DFT results

formula  symmetry  system  theory  d_max from Mo to its first coordination shell [Å]  strain perpendicular to the (010) plane [%]
NbWMo2Se8  Pmm2  -1.6% biaxial strain in the (010) plane  PBE+D3(BJ)  2.525  0.662